Calculated properties

crystal  symmetry  case  method  result  expt.
tantalum diphosphide (TaP₂)  C2/m, no. 12  -  r2SCAN  mass per unit volume 8.44 g/cm^3; energy relative to competing phases -58 meV atom⁻¹; E_coh 5.65 eV/atom; total DOS at the Fermi energy 0.05 per eV per atom  density = 8.41 g/cm³ (NbAs2 type)
TiFeOsSi  F-43m, no. 216  -  r2SCAN  mass per unit volume 10.66 g/cm^3; energy relative to competing phases 41 meV atom⁻¹; E_coh 6.13 eV/atom  -
Y₂Sc₂Ru₃H₂  I4/mmm, no. 139  -  r2SCAN  mass per unit volume 6.52 g/cm^3; energy relative to competing phases 67 meV atom⁻¹; E_coh 4.95 eV/atom; total DOS at the Fermi energy 0.43 per eV per atom  -
Th₂Ga₃  Cmcm, no. 63  -  PBE  mass per unit volume 9.37 g/cm^3; energy relative to competing phases 2 meV atom⁻¹; E_coh 4.68 eV/atom; total DOS at the Fermi energy 0.57 per eV per atom  -
sodium trithiophosphate (Na₃POS₃)  Cmc2₁, no. 36  -  r2SCAN  mass per unit volume 2.07 g/cm^3; E_coh 3.66 eV/atom  -
SrAl2  P4/nmm  -  r2SCAN  mass per unit volume 2.98 g/cm^3; E_coh 3.28 eV/atom; total DOS at the Fermi energy 0.191 per eV per atom  SrAl2 (orthorhombic, Imma): density = 3.12 g/cm³
YScNi  P-62m, no. 189  -  r2SCAN  mass per unit volume 5.03 g/cm^3; energy relative to competing phases 32 meV atom⁻¹; E_coh 4.54 eV/atom; total DOS at the Fermi energy 1.03 per eV per atom  -
Y2CAt2  R-3m  -  r²SCAN+rVV10  mass per unit volume 7.16 g/cm^3; energy relative to competing phases -1 meV atom⁻¹  -
half-Heusler YbPdBi  -  -  r²SCAN+rVV10  mass per unit volume 10.98 g/cm^3; energy relative to competing phases -84 meV atom⁻¹; E_coh 3.96 eV/atom; total DOS at the Fermi energy 2.14 per eV per atom  -
KAcO2  R-3m  -  r2SCAN  mass per unit volume 6.15 g/cm^3; energy relative to competing phases -89 meV atom⁻¹; E_coh 5.28 eV/atom  -
BaPbHf₂O₆  Amm2, no. 38  -  r2SCAN  mass per unit volume 9.17 g/cm^3; E_coh 6.68 eV/atom  -
hexagonal lanthanum oxide  -  -  r2SCAN  mass per unit volume 6.59 g/cm^3; energy relative to competing phases -448 meV atom⁻¹; E_coh 6.95 eV/atom  density = 6500 kg/m³, or 6.5 g/cm³, cohesive energy = 7.04 eV per atom
Li₅Pb₂Cl₁₃  P-1, no. 2  -  r²SCAN+rVV10  mass per unit volume 3.33 g/cm^3; energy relative to competing phases 57 meV atom⁻¹; E_coh 3.05 eV/atom  -
La₂Tl  P6₃/mmc, no. 194  -  PBE  mass per unit volume 8.07 g/cm^3; energy relative to competing phases 20 meV atom⁻¹; E_coh 3.79 eV/atom; total DOS at the Fermi energy 1.75 per eV per atom  -
RbLiS  P4/nmm, no. 129  -  r²SCAN+rVV10  mass per unit volume 2.99 g/cm^3; energy relative to competing phases -43 meV atom⁻¹; E_coh 3.25 eV/atom  -
La2Cu10H  Amm2  no spin  r2SCAN  mass per unit volume 8.03 g/cm^3; E_coh 3.92 eV/atom; total DOS at the Fermi energy 0.494 per eV per atom  -
SrMg2N2  P-3m1  -  r2SCAN  mass per unit volume 3.80 g/cm^3; energy relative to competing phases -30 meV atom⁻¹; E_coh 3.83 eV/atom  -
Sc₂CBr₂  R-3m, no. 166  -  r²SCAN+rVV10  mass per unit volume 4.37 g/cm^3; energy relative to competing phases -55 meV atom⁻¹; E_coh 5.33 eV/atom  -
Th₄CN₃  Pm-3m, no. 221  -  r2SCAN  mass per unit volume 11.43 g/cm^3; energy relative to competing phases 1 meV atom⁻¹; E_coh 7.13 eV/atom; total DOS at the Fermi energy 0.39 per eV per atom  -
Ac2ThO5  R-3m  -  r2SCAN  mass per unit volume 9.39 g/cm^3; energy relative to competing phases 14 meV atom⁻¹; E_coh 7.21 eV/atom  -
ZrCuAs₂  P4/nmm, no. 129  -  r2SCAN  mass per unit volume 7.46 g/cm^3; energy relative to competing phases 45 meV atom⁻¹; E_coh 4.50 eV/atom; total DOS at the Fermi energy 0.40 per eV per atom  -
TlZrSe₂  P-3m1, no. 164  -  r²SCAN+rVV10  mass per unit volume 7.39 g/cm^3; E_coh 4.65 eV/atom; total DOS at the Fermi energy 0.393 per eV per atom  -
zircon-type ZrSiO₄  -  -  r2SCAN  mass per unit volume 4.63 g/cm^3; energy relative to competing phases -40 meV atom⁻¹; E_coh 7.04 eV/atom  density = 4.65 g/cm³ (zircon, specific gravity)
ThNH  R-3m, no. 166  -  r²SCAN+rVV10  mass per unit volume 9.06 g/cm^3; energy relative to competing phases 25 meV atom⁻¹; E_coh 5.96 eV/atom  -
RaCuSi  P2₁3, no. 198  -  r2SCAN  mass per unit volume 6.92 g/cm^3; E_coh 3.57 eV/atom; total DOS at the Fermi energy 0.345 per eV per atom  -
K₂CuScCl₆  R3, no. 146  -  rev-vdW-DF2  mass per unit volume 2.57 g/cm^3; energy relative to competing phases 30 meV atom⁻¹  -
Rh3AsTe3  Cm  -  PBE  mass per unit volume 8.59 g/cm^3; energy relative to competing phases 80 meV atom⁻¹; E_coh 4.27 eV/atom; total DOS at the Fermi energy 0.45 per eV per atom  -
Pb₇BeI₁₆  Cm, no. 8  -  rev-vdW-DF2  mass per unit volume 5.72 g/cm^3; energy relative to competing phases 36 meV atom⁻¹  -
Ca2HgBr6  Pnnm  -  rev-vdW-DF2  mass per unit volume 4.44 g/cm^3  -
LaYCoRu₃  P-3m1, no. 164  NSP calculation  PBE  mass per unit volume 9.14 g/cm^3; E_coh 5.78 eV/atom; total DOS at the Fermi energy 0.99 per eV per atom  -
RaBaO₂  P-3m1, no. 164  -  r2SCAN  mass per unit volume 7.33 g/cm^3; energy relative to competing phases 7 meV atom⁻¹; E_coh 4.93 eV/atom  -
MnP-type rhodium germanide  -  -  r2SCAN  mass per unit volume 9.66 g/cm^3; energy relative to competing phases -59 meV atom⁻¹; E_coh 5.21 eV/atom; total DOS at the Fermi energy 0.47 per eV per atom  density = 9.7 g/cm³ (calculated from X-ray cell)